PW6B95-D3(BJ)//ωB97X-D3(BJ) gives the gas-phase abstraction Co(EtCp)2 + H → Co(cyclo[C(CHCH3)CHCHCHCH])(EtCp) + H2 (remark: the same calculation in ωB97M-V missed its lab check on activation energies) a TS enthalpy relative to isolated reactants (triplet surface, T = 298 K) of 3.9 kJ/mol. PW6B95-D3(BJ)//ωB97X-D3(BJ) predicts that the gas-phase abstraction Si(CH3)4 + H → Si(CH2)(CH3)3 + H2 (remark: the same calculation in ωB97M-V missed its lab check on activation energies) has a Δ‡H at 298 K (doublet PES, referenced to separated reactants) of 28.1 kJ/mol.